Simulation summary

According to MS2, barium strontium hafnium oxide (BaSrHf₂O₆) in #225 (remark: doubtful) has an orientationally averaged effective hole mass (harmonic average) of 1.232 m0.

According to PBEsol, Ba2LaNbO6 in C2/m (+0.75% biaxial strain in the (010) plane) (remark: doubtful) has an orientationally averaged effective hole mass (harmonic average) of 3.123 m0.

At the PBEsol level, Sc$_2$GaAlO$_6$ in Cm (remark: doubtful) shows an orientationally averaged effective hole mass (harmonic average) of 1.732 m0.

At the PBEsol level, LaScGa$_2$O$_6$ in I$\bar{4}$2m shows an orientationally averaged effective hole mass (harmonic average) of 1.022 m0.